First-principles data

non-crystalline InGaZnO4 formed by cooling at 270 kelvin per picosecond, In atom (neighbours O at 2.07, 2.10, 2.10, 2.16 and 2.44 Å; nearest metal In at 3.13 Å; 3.77 Å from the defect) at interstitial H (charge +1; as a hydroxyl; nearest metals Ga at 2.6 Å, Zn at 2.7 Å, In at 2.7 Å, In at 3.0 Å and In at 3.0 Å) / HSE06 ΔSCF on r2SCAN geometries (remark: not checked against measurements; a learned potential made the glass; includes a lasting rearrangement of the glass; without the cell's charged background, about 0.2 eV higher per unit of positive charge) / core-level In 3d binding-energy shift (relative to its element's mean in the defect-free film): 0.22 eV
amorphous indium gallium zinc oxide with an atomic ratio of In:Ga:Zn = 1:2:1, In atom (neighbours O at 2.01, 2.18, 2.25, 2.49 and 2.58 Å; H at 1.82 Å; nearest metal In at 3.04 Å; 1.82 Å from the defect) at an O vacancy holding two H (charge 0; as two H on metals; the missing O was bonded to 3 In; nearest metals In at 2.1 Å, In at 2.1 Å, In at 2.1 Å, Ga at 3.2 Å and Zn at 3.7 Å) / HSE06 ΔSCF on r2SCAN geometries (remark: not checked against measurements; a learned potential made the glass) / core-level In 3d binding-energy shift (relative to its element's mean in the defect-free film): 0.34 eV